Boron atoms inserted at random interstitial positions in cubic Al (aluminium) [Fm-3m] (defect-to-lattice-site ratio 5.8:100) was studied in GGA-PBEsol, where its calculated density equals 2.73 g/cc and its volume change relative to the perfect crystal with the same number of lattice sites (uncertainty at least 0.5 percentage points) equals 3.5 %.